We ran PBE0-D3(BJ)//ωB97X-D3(BJ) on the gas-phase dissociation ZnEt(tBu) → Zn(tBu) + C2H5 (remark: not checked against measurements) and found that its bond dissociation energy at 0 K is 2.53 eV. We ran ωB97M-V//ωB97X-D3(BJ) on the dissociation of gaseous Ir(OH)$_2$ into Ir(OH) and OH (remark: not checked against measurements; a ground state's spin is unsure; spin-contaminated) and found that its bond dissociation energy at 0 K is 3.91 eV. When the gas-phase dissociation AlMe(OEt) → Al(OEt) + CH3 is calculated with B2GP-PLYP-D3(BJ)//ωB97X-D3(BJ) (remark: not checked against measurements), the bond dissociation energy at 0 K is 1.34 eV. We ran B2GP-PLYP-D3(BJ)//ωB97X-D3(BJ) on the gas-phase dissociation SiCl3(acac) → SiCl3 + acac (acac: acetylacetonato) (remark: not checked against measurements) and found that its bond dissociation energy at 0 K is 4.22 eV. When the gas-phase dissociation TaOI2 → TaOI + I is calculated with ωB97M-V//ωB97X-D3(BJ) (remark: not checked against measurements; includes a large, rough spin-orbit shift; a ground state's spin is unsure), the bond dissociation energy at 0 K is 3.71 eV. When the gas-phase dissociation SiH(NHMe) → Si(NHMe) + H is calculated with B2GP-PLYP-D3(BJ)//ωB97X-D3(BJ) (remark: not checked against measurements), the bond dissociation energy at 0 K is 3.13 eV. When vapor-phase Rh(CO) splitting into one rhodium atom and CO is calculated with B2GP-PLYP-D3(BJ)//ωB97X-D3(BJ) (remark: not checked against measurements; a ground state's spin is unsure; an atom's spin-orbit lowering may be too small), the bond dissociation energy at 0 K is 2.34 eV. We ran B2GP-PLYP-D3(BJ)//ωB97X-D3(BJ) on the gas-phase dissociation nPrCOOH → CH3CH2CH2CO + OH (parent molecule: butyric acid) (remark: not checked against measurements) and found that its bond dissociation energy at 0 K is 4.55 eV. When the dissociation of gaseous H$_3$PO$_3$ into HOPHO and OH (parent molecule: phosphonic acid) is calculated with PBE0-D3(BJ)//ωB97X-D3(BJ) (remark: not checked against measurements), the bond dissociation energy at 0 K is 4.88 eV. When the gas-phase dissociation Te(SiMe3)2 → Te(SiMe3) + SiMe3 is calculated with PBE0-D3(BJ)//ωB97X-D3(BJ) (remark: not checked against measurements), the bond dissociation energy at 0 K is 2.93 eV. When the gas-phase dissociation LaCl3(OMe2) → LaCl3 + Me2O is calculated with ωB97M-V//ωB97X-D3(BJ) (remark: not checked against measurements), the bond dissociation energy at 0 K is 1.21 eV. We ran r2SCAN-D4//ωB97X-D3(BJ) on the gas-phase dissociation Al(vinyl)2 → Al(vinyl) + C2H3 (remark: not checked against measurements) and found that its bond dissociation energy at 0 K is 2.34 eV.